Calculated properties

Al2 As7 Ga4 In1 (R3m, no. 160)
functional: PBE0+SOC
calculated smallest direct gap: 1.648 eV

Al3 Ta1 Ti2 (Cmmm, no. 65)
functional: HSE
volume: 16.1 Å³ per atom

Ba1 Cu2 Ge2 La1 (P-3m1, no. 164)
functional: GGA-PBEsol
volume: 23.2 Å³ per atom

Cu3 Mo1 Ti4 (P4/mmm, no. 123)
functional: GGA-PBEsol
lowest optical phonon at the zone centre (negative if imaginary): 73.19 cm⁻¹

Au1 In2 Nb1 (P4/mmm, no. 123)
functional: DFT-LDA
formation energy: -0.14 eV per atom

C1 Ge2 Si5 (I-42m, no. 121)
functional: GGA-PBEsol
remark: without LO-TO splitting
highest zone-center phonon: 666 cm⁻¹

Ir4Cu (I4/m)
functional: SOGGA
volume: 13.5 Å³ per atom

TiNbGaAl (Pmmm), +1% biaxial strain in the (100) plane
functional: r²SCAN
longest distance from Al to its first shell of neighbours: 2.890 Å
strain normal to the (100) plane: -1.528 %